La3B2N4 (Immm): theory against experiment

Density. Calculations give 6.46 g/cm³ with r²SCAN+rVV10, 6.43 g/cm³ with r²SCANh, 6.48 g/cm³ with optB86b-vdW, 6.4 g/cm³ with r²SCAN and 6.37 g/cm³ with PBE. In the lab it is 6.42 g/cm³ (orthorhombic, calculated from X-ray cell, X-ray diffraction) and 6.43 g/cm³ (orthorhombic, single crystal, calculated from X-ray cell, X-ray diffraction).